When Mo incorporated on the Mg sublattice in VMgO3 (space group Cmcm) (dopant: Mo, 16.7%) is calculated with HSE06, the calculated HOMO-LUMO energy gap ΔE_HL is 1.187 eV, the total magnetic moment per cell is 8 Bohr magnetons and the maximum local spin moment is 1.403 Bohr magnetons.
When neutral P on the Co site in Co2BaP2O8 (space group R-3) (cell size N_atoms = 52) is calculated with HSE12s, the calculated HOMO-LUMO energy gap ΔE_HL is 2.450 eV, the total magnetic moment per cell is 20 Bohr magnetons and the maximum local spin moment is 2.732 Bohr magnetons.
When IrRuNbMg (space group F-43m) is calculated with HSE06, the calculated HOMO-LUMO energy gap ΔE_HL is 0.069 eV.
When B incorporated on the Zn sublattice (site 4 of 4) in ordered Mg0.2Zn0.8S0.6Te0.4 (space group R3m) (dopant: B, 25%) is calculated with LDA, the calculated HOMO-LUMO energy gap ΔE_HL is 0.000 eV.
We ran rVV10 on hexagonal Ge2Bi2Te5 and found that its calculated HOMO-LUMO energy gap ΔE_HL is 0.000 eV.
When Na substituting for Al in RuAl2 (space group Fddd) (25% Na) is calculated with HSE06, the calculated HOMO-LUMO energy gap ΔE_HL is 0.000 eV.
We ran Hartree-Fock on stannite copper cadmium tin selenide (space group I-42m) and found that its calculated HOMO-LUMO energy gap ΔE_HL is 6.965 eV.
We ran HSE06 on Sn incorporated on the Nb sublattice in NbEuNaKO5 (space group P4/nmm) (1 of 4 replaced) and found that its calculated HOMO-LUMO energy gap ΔE_HL is 0.000 eV, its total magnetic moment per cell is 23 Bohr magnetons and its maximum local spin moment is 5.917 Bohr magnetons.
When a neutral vacant Ga site (site 2 of 3) in ordered In0.625Ga0.375Se0.5S0.5 (space group P3m1) (cell size N_atoms = 48) is calculated with LDA (remark: doubtful: the moment doesn't fit the electron count, so bands are partly filled on this k-mesh), the calculated HOMO-LUMO energy gap ΔE_HL is 0.000 eV.
When Sr substituting for Ca in CaPdF4 (space group I4/mcm) (1 in 4) is calculated with evGW@r²SCAN, the calculated HOMO-LUMO energy gap ΔE_HL is 6.265 eV.
When Co incorporated on the Re sublattice in ReSTe (space group I-4m2) (1 of 8 replaced) is calculated with PBEsol+SOC (remark: doubtful: the moment doesn't fit the electron count, so bands are partly filled on this k-mesh), the calculated HOMO-LUMO energy gap ΔE_HL is 0.000 eV.
When a neutral vacant Mo site in ordered W0.5Mo0.5O2 (space group P-6m2) (biaxial ε_∥ = +2% on (0001), 24 atoms/cell) is calculated with LDA, the calculated HOMO-LUMO energy gap ΔE_HL is 0.000 eV.
When In substituting for Al in Ga5AlP2Sb4 (space group P3m1) (1 in 4) is calculated with HISS, the calculated HOMO-LUMO energy gap ΔE_HL is 0.160 eV.
When F substituting for O (next to 2 Fe and 2 Ti) in FeTi2O5 (space group P-1) (1 in 20) is calculated with CAM-B3LYP, the calculated HOMO-LUMO energy gap ΔE_HL is 3.819 eV, the total magnetic moment per cell is 1 Bohr magnetons and the maximum local spin moment is 3.539 Bohr magnetons.
When vanadium incorporated on the Si sublattice in monoclinic Cu2SiS3 (1 of 6 replaced) is calculated with revPBE0, the calculated HOMO-LUMO energy gap ΔE_HL is 1.391 eV, the total magnetic moment per cell is 1 Bohr magnetons and the maximum local spin moment is 1.395 Bohr magnetons.
When Sb incorporated on the As sublattice (site 3 of 4) in ordered In0.75Ga0.25P0.5As0.5 (space group R3m) (1 of 12 replaced) is calculated with mBEEF, the calculated HOMO-LUMO energy gap ΔE_HL is 0.045 eV.